Ba₂ThSe₄ (barium thorium selenide) [Pbam], (110)-oriented surface | r2SCAN+rVV10 | surface formation energy 0.61 J/m^2
wulfenite (PbMoO₄) | r2SCAN+rVV10 | calculated bandgap energy 2.86 eV
CaMn2Bi2 [P-3m1], (10-11) surface | DFT (r2SCAN) | ionization potential (IP) 4.18 eV
Mn₅Al intermetallic [Cmmm], (100)-oriented surface | DFT (r2SCAN) | surface formation energy 1.67 J/m^2
ZnAlAsSe [R3m] | derived from AMSET without the carriers' screening of phonons (r2SCAN's bands fitted to HSE06's, with spin-orbit coupling), and from the phonons' Boltzmann equation (r2SCAN) | ZT_max (p-type, T = 900 K, κph scaled from 300 K) 0.273
Li₇Cu₂N₃ (lithium copper nitride) [R3̄m] | r2SCAN+rVV10 | calculated Kane parameter Ep for the transition across the lowest direct bandgap 0.01 eV
LiMnTiO₄ (lithium manganese titanium oxide) [C2/c] | hybrid DFT (HSE06) | calculated Eg (direct) 2.82 eV
Cu₂CdSiS₄ [Pmn2₁], (010)-oriented surface | r2SCAN+rVV10 | surface formation energy 0.39 J/m^2
chalcopyrite AgInS₂ [I4̄2d] | HSE06 with spin-orbit coupling where it matters, at 300 K | HSE06 density-of-states hole mass mdh 0.86 mₑ
SiSe [Cmc2₁] | HSE06, on the structure from r2SCAN+rVV10, of the electrons alone, at long wavelengths | HSE06-calculated refractive-index anisotropy Δn 0.450 | n_HSE06 2.630
K4Hf5O12 [P-3m1] | r2SCAN, harmonic | minimum optical phonon frequency at q = 0 (r2SCAN, imaginary given as negative) -2 cm-1 | r2SCAN maximum zone-center phonon frequency without the nonanalytic correction 898 cm-1 | lowest phonon frequency at cell-doubling wave vectors from r2SCAN (negative values denote imaginary modes) 35 cm-1 | highest phonon frequency calculated with r2SCAN 898 cm-1
Sr₂Pd intermetallic [C2/m] | r2SCAN+rVV10 | volume 35.6 Å³/atom
SrO₃ (strontium oxide) [Aea2] | r2SCANh | calculated bandgap energy 4.02 eV
ZrSbO4 [P-1] | DFT (r2SCAN) | κL along the highest-κ direction at room temperature (r2SCAN, BTE) 2.32 W/(m·K)
Fe5Si2B [I4/mcm], (101) surface | DFT (r2SCAN) | workfunction 4.30 eV
L21 Pd₂HfSn | DFT (r2SCAN) | formation enthalpy -0.71 eV/atom